Computed values

otherwise H-covered Si(110), reaction GeH4(g) → GeH3* + H* (dissociative adsorption) at two bonded surface atoms (bare Si and bare Si), 1.25 nm² cell by transition-state theory on rev-vdW-DF2//r2SCAN+rVV10 (remark: r2SCAN+rVV10 missed its lab check on barriers) → log10 of the reaction rate per free site in s⁻¹ from the gas at 1 Torr and 400 °C 1.4, log10 of the reaction rate per free site in s⁻¹ from the gas at 1 Torr and 600 °C 1.8, log10 of the reaction rate per free site in s⁻¹ from the gas at 1 Torr and 800 °C 2.0, log10 of the reaction rate per free site in s⁻¹ from the gas at 1 Torr and 1000 °C 2.2, log10(k/s⁻¹) from the adsorbed state at 400 °C 8.8, log10(k/s⁻¹) from the adsorbed state at 600 °C 9.5
Si(001)-(2×1):H surface, apart from the reacting sites, reaction Ge2H6(g) → GeH3* + GeH3* (dissociative adsorption) at neighbouring atoms of two dimers in one row (bare Ge and bare Ge), 2.36 nm² surface cell by transition-state theory on RPBE//r2SCAN+rVV10 (remark: r2SCAN+rVV10 missed its lab check on barriers) → log10 of the reaction rate per free site in s⁻¹ from the gas at 1 Torr and 400 °C -5.1, log10 of the reaction rate per free site in s⁻¹ from the gas at 1 Torr and 600 °C -3.5, log10 of the reaction rate per free site in s⁻¹ from the gas at 1 Torr and 800 °C -2.6, log10 of the reaction rate per free site in s⁻¹ from the gas at 1 Torr and 1000 °C -1.8